Calculated properties

Calculations on tetragonal Al₂AsBP₂ (space group I4̄m2) (under uniaxial strain of +2% in the [100] direction, other dimensions fixed) with DFT (LDA) yield a calculated band gap of 0.6 eV.